Computed values

Formula & Space group & System & Theory & Lowest Γ-point phonon frequency excluding acoustic modes (imaginary reported as negative) [1/cm] \\
\hline
rhombohedral Sb & R-3m & +2% uniaxial strain along [11-20] & PBEsol & 72.58 \\
InAlN$_{2}$ & R-3m & - & PET-OMat-S (machine-learned potential) & 175.1 \\